{"compound": "InHf₂C MAX phase", "space_group": "P6₃/mmc", "system": "dilute-limit Ba incorporation", "method": "r2SCAN", "remark": "it replaces In; with a chemical potential of -0.94 eV for the replaced atom", "heat of solution from its element [eV]": 2.10}
{"compound": "Heusler MnCo₂Si", "system": "dilute-limit Mg incorporation", "method": "r2SCAN", "remark": "it replaces Mn; with a chemical potential of -1.0 eV for the replaced atom", "heat of solution from its element [eV]": 0.25}
{"compound": "Ti3B4", "space_group": "Immm", "system": "dilute Ba solute on Ti's site", "method": "r2SCAN", "remark": "with a chemical potential of -0.26 eV for the replaced atom", "heat of solution from its element [eV]": 7.62}
{"compound": "SrCo2Ge2", "space_group": "I4/mmm", "system": "dilute Sb solute", "method": "r2SCAN", "remark": "it replaces Ge; with a chemical potential of -0.37 eV for the replaced atom", "heat of solution from its element [eV]": -0.27}
{"compound": "Al", "system": "dilute-limit Mn incorporation", "method": "r2SCAN", "remark": "it replaces Al", "heat of solution from its element [eV]": -0.62, "heat of solution at saturation [eV]": 0.31, "change of volume [Å³ per solute atom]": -4.0, "solute moment [μB]": 3.4}
{"compound": "FeB-type HfSi", "system": "dilute B_Si", "method": "r2SCAN", "remark": "with a chemical potential of -0.93 eV for the replaced atom", "heat of solution from its element [eV]": -0.26}
{"compound": "Y2RhSi2", "space_group": "C2/m", "system": "dilute Ga solute", "method": "r2SCAN", "remark": "it replaces Si; with a chemical potential of -1.41 eV for the replaced atom", "heat of solution from its element [eV]": -1.02}
{"compound": "α-MoSi₂", "space_group": "I4/mmm", "system": "dilute-limit Pt incorporation", "method": "r2SCAN", "remark": "it replaces Mo; with a chemical potential of -1.41 eV for the replaced atom", "heat of solution from its element [eV]": 0.91}